Simulation summary

orthorhombic NaHF₂ in Pnnm by AFQMC → cohesive energy per atom 3.683 eV per atom
MgS in F-43m by AFQMC → cohesive energy per atom 3.984 eV per atom [measured: MgS (Fm-3m): cohesive energy 739 kJ/mol (heats of formation)]
chalcopyrite MgSiN2 in I-42d by AFQMC → cohesive energy per atom 5.336 eV per atom
orthorhombic BTe in Fmm2 by AFQMC → cohesive energy per atom 4.054 eV per atom
monoclinic MgCdB₄C₄ in P2/m by AFQMC → cohesive energy per atom 5.651 eV per atom
CaTlSCl in R3m by AFQMC → cohesive energy per atom 3.926 eV per atom
tetragonal CdAl₂O₄ in P4̄2m by AFQMC → cohesive energy per atom 5.357 eV per atom
orthorhombic PbSnS₂ in Amm2 by AFQMC → cohesive energy per atom 3.731 eV per atom
ZnTlF3 in Pm-3m by AFQMC → cohesive energy per atom 3.596 eV per atom
perovskite KZnF3 in Pm-3m by AFQMC → cohesive energy per atom 3.806 eV per atom
monoclinic Li₂Ga₂S₃Se in C2 by AFQMC → cohesive energy per atom 3.790 eV per atom
tetragonal Ba₂IBr₃ in P4̄m2 by AFQMC → cohesive energy per atom 4.000 eV per atom